crystal  symmetry  system  functional  remark  result  experiment
Co2ScSi2  I4/mmm, no. 139  relaxed using the r2SCAN functional  r²SCAN + Boltzmann transport with a constant mean free path  this method missed its lab check  apparent carrier conc. n_Hall at 295 K (from magnitude of avg. RH) 2.63 ×10²² cm⁻³; Hall mobility at 295 K normalized to a 1 nm mean free path 1.64 cm2/V·s  -
surface reaction CH3C(O)O_ads → CH2C(O)O_ads + H_ads on single-crystal Co(0001)  -  -  RPBE//rev-vdW-DF2  -  activation energy (Ea) relative to the adsorbed reactant state 1.74 eV  -
NiNbAs  Pnma, no. 62  r2SCAN-relaxed structure, b < a < c  PBEsol + Boltzmann transport with a constant relaxation time  the same calculation in r2SCAN missed its lab check on Hall coefficients for a constant mean free path  ordinary Hall coefficient R0 at 295 K in a weak field parallel to a (negative for electron-like carriers) 13.3 ×10⁻¹⁰ m³/C; weak-field ordinary Hall coefficient at 295 K with the magnetic field along the b axis 25.2 ×10⁻¹⁰ m³/C; weak-field ordinary Hall constant at 295 K for a c-axis field (positive if hole-like) -19.5 ×10⁻¹⁰ m³/C; orientation-averaged normal Hall coefficient at 295 K (low field, negative for n-type conduction) 6.37 ×10⁻¹⁰ m³/C  -
gas-phase reaction GeMe3F → GeMe2F + Me  -  -  a collision-limit estimate on PBE0-D3(BJ)  not checked against measurements  upper bound on log10(k∞/s⁻¹) at 200 °C -17.8; upper bound on log10(k∞/s⁻¹) at 300 °C -11.4; upper bound on log10(k∞/s⁻¹) at 400 °C -6.9  -
reduced-density amorphous InGaZnO4 (ρ = 5.53 g cm⁻³)  -  O atom (bonded to 1 In, 1 Ga and 2 Zn at 1.83 to 2.61 Å), undefected host, quenched structure no. 7  r²SCAN with semicore states  such values missed their lab check; a learned potential made the glass  NQCC C_Q for ¹⁷O 2.85 MHz  -
aqueous cleavage of the Si-O bond of Si(OSi(OH)3)2F-OSi(OH)3 (a cluster model of SiO2) by water  -  associative mechanism, in pure water, 3 extra water molecules treated explicitly  B3LYP-D4/C-PCM  this method missed its lab check  rise in G at 25 °C evaluated between the same two points as the ωB97M-V barrier 71.7 kJ/mol  -
gaseous (tert-butylimido)tris(dimethylamido)tantalum (Ta(NtBu)(NMe2)3)  -  N atom (bonded to 2 C and Ta; one of 3 alike), molecule in isolation  HSE06 ΔSCF on r²SCAN+rVV10 geometries  its lab check passed, but lacked some of these elements  N 1s XPS binding energy on the vacuum scale with single-line experimental calibration 403.22 eV; nitrogen 1s core-electron binding energy shift (ΔCEBE) from N bonded to 3 H in gaseous NH3 -2.30 eV  -
gas-phase dissociative electron attachment e⁻ + GaMe2(dmae) → GaMe(dmae)⁻ + CH3  -  dmae: 2-dimethylaminoethoxo  PBE0-D3(BJ)//ωB97X-D3(BJ)  not checked against measurements  thermochemical threshold Eth(0 K) 2.40 eV  -
clean TiN(100) slab  -  surface Ti atom (bonded to 5 N, and to O of the adsorbate; level with the adsorbate-free surface's top heavy atom; one of 2 alike) beside reacted tBuCOOH (split into C5H9O2 (on Ti) and H (on Ti)), 0.86 nm⁻² coverage  r²SCAN+rVV10  other products may be lower  min. Ti-N bond distance 2.12 Å; maximum bond distance r_max(Ti–N) 2.13 Å; d(Ti–O_ads) 2.06 Å  -
low quartz (SiO2)  -  Al substitutional on Si (AlSi), most stable configuration of each charge state  HSEsol  not checked against measurements  relaxation volume (charge state +1, electron reservoir at the VBM) 9.3 Å^3; relaxation volume at charge +1, Fermi level at the bottom of the conduction band 25.9 Å^3  -
clean silicon (001) 2×1 surface with SB steps of the rebonded type  -  reaction C2H4(g) → C2H4* (addition to dangling bonds; one C atom bonds to each site) at the two atoms of the upper terrace's last dimer (bare Si and bare Si), cell cross-section 4.73 nm² parallel to the surface  HSE06-D3(BJ)//r²SCAN+rVV10  not checked against measurements; the steps were kept buckled, though a level form with spins is lower in some methods  adsorption energy of the reactant before it reacts (negative values mean binding) -0.70 eV; reaction energy from separated reactants to product -2.36 eV  -
amorphous Al2O3 between TiN(001) electrodes with 5.2 more O per nm²  -  O atom (bonded to 2 Al at 1.80 to 1.82 Å and 1 Ti at 1.91 Å; 2.5 Å from the defect's centre; 1.8 Å into the amorphous Al2O3 from the electrode's outer plane) at an O vacancy (1.9 Å into the amorphous Al2O3 from the electrode's outer plane) in a stack  r²SCAN ΔSCF  atoms' shifts narrowly missed their lab check; one small model of the interface; the stack has a lower, rebuilt form  change in the same atom's O 1s binding energy on introducing the defect 0.53 eV  -
free-standing (112)-oriented anatase TiO2 film (I41/amd, 2 cation layers thick)  -  zero adsorbate coverage  r²SCAN+rVV10  not checked against measurements; the film left that phase as it relaxed, and what it became depends on the search; the k-mesh can miss a band edge  two-surface average ionization energy (IE) 8.61 eV; mean electron affinity of the two faces 4.63 eV; theoretical band-gap energy (counting any surface states) 3.98 eV  -
AlB2-type ZrB2  -  -  DFT-PBEsol  -  a 3.155 Å; c-axis length 3.507 Å  a = 3.17 Å (AlB2 type)
POF3 adsorbed on Rh(211)  -  -  r²SCAN+rVV10//rev-vdW-DF2  the same calculation in rev-vdW-DF2 missed its lab check on binding energies; some starts fell apart, so it may be short-lived; the slab's lower magnetic state isn't used  adsorption Gibbs free energy ΔG_ads(T, p) at T = 200 °C and p = 10 Pa, harmonic approximation 0.20 eV; adsorption Gibbs free energy ΔG_ads(T, p) at T = 300 °C and p = 10 Pa, harmonic approximation 0.45 eV; adsorption Gibbs free energy ΔG_ads(T, p) at T = 400 °C and p = 10 Pa, harmonic approximation 0.70 eV  -
gaseous ZrC17H34O6, the monomer of Zr2(C8H13O3)2(OiPr)6 (C8H13O3 has SMILES CC([O-])=CC(=O)OC(C)(C)C)  -  from the crystal with space group P-1, 2 formula units per primitive cell  rev-vdW-DF2  -  dipole moment μ 1.71 D  -
In4AsP3  P-43m, no. 215  H substitutional on P (HP), atomically ordered alloy, each species in equilibrium with its pure elemental phase  r²SCAN+rVV10 with HSE06 band edges  not checked against measurements  defect formation energy at mid-gap 2.40 eV; stable charge state q at midgap EF 0.00 e  -
transition state of the second step of aqueous silicon–nitrogen bond cleavage by HCl in the silicon nitride model compound Si(NH2)3–NHSiH3  -  3 further explicit waters, etchant at 1 mol/L, its parts already together, associative path; at this point: Si-N breaks  B3LYP-D4/C-PCM  -  r(Si–N_leaving) 2.789 Å; imaginary-mode frequency νi (magnitude) 56 cm^-1  -
rock-salt MgO  -  Sb substitutional on Mg (SbMg), N_defect = 1e20 cm^-3, charge state +3, free-carrier scattering omitted  r²SCAN + T-matrix and Boltzmann transport  this method missed its lab check on dopants that give free carriers; the defect's scattering is probably a little low  phonon thermal conductivity at 300 K with mean free paths limited to 20 nm by boundary scattering 15.1 W/(m K); phonon thermal conductivity at 300 K with mean free paths limited to 100 nm by boundary scattering 22.2 W/(m K); phonon thermal conductivity at 300 K with mean free paths limited to 1000 nm by boundary scattering 29.0 W/(m K)  -
the sublimation Zn2(C6H12NS2)4(s) → Zn2(C6H12NS2)4(g) (C6H12NS2 has SMILES CCN(C(=S)[S-])C(C)C)  -  molecular crystal, space group P21/c, 2 formula units per primitive cell  rev-vdW-DF2  this method missed its lab check on differences between like compounds; this functional's sublimation energies depend on the pseudopotentials  electronic sublimation energy (no vibrational corrections) 256.7 kJ/mol; molar enthalpy of sublimation at T = 298 K 255.0 kJ/mol; static sublimation energy without molecular relaxation 281.1 kJ/mol; monomer relaxation energy E(optimized) − E(crystal geometry) -24.4 kJ/mol  -
the reaction TiI4(g) + 4 SiH2Cl2(g) → TiSi2(s) + 2 SiCl2(g) + 4 HCl(g) + 4 HI(g)  -  -  RPBE//rev-vdW-DF2  this method missed its lab check, putting depositions too far uphill  electronic energy of reaction 8.33 eV; ΔG at 200 °C with each gas at 1 bar 4.88 eV; ΔG at 300 °C with each gas at 1 bar 4.23 eV; ΔG at 400 °C with each gas at 1 bar 3.59 eV  -
phosphosilicate glass with one P to eight Si (modelled as Si32P4O74)  -  one H2O molecule, at one cell's bottleneck, in a ring of 7 Si, 2 P and 9 O atoms, centred 2.13 Å from the nearest atom of the undisturbed glass, closest contact H to O 1.72 Å, at the transition state  r²SCAN+rVV10  the glass is a bond-switching model  molecular Bader charge -0.01 e; longest intramolecular bond length 0.982 Å; displacement of the most displaced atom of the amorphous host 0.91 Å; deformation energy of the glass 0.45 eV  -
rearranged form of hydroxylated hexagonal La2O3(0001), with OH, after adsorbing 5.0 HCl per nm²  -  removal of one surface atom as LaCl3(g), 1.20 nm² cell  r²SCAN+rVV10  not checked against measurements; a rebuilt layer, which a real surface needn't reach; an upper bound  removal energy at the easiest site found, with any ligands taken from the surface 4.71 eV  -
ZrO2 with the monoclinic P21/c structure, Gd acceptors on 6.25% of the cation sublattice, O-site vacancies (1.56%) providing charge compensation  -  +1% biaxial strain relative to the polar phase's (001) plane, lowest-energy orientation for this phase, one Zr30Gd2O63 SQS cell  DFT (LDA)  not checked against measurements  energy relative to the polar o-phase (Pca2_1) film -28.4 meV per formula unit  -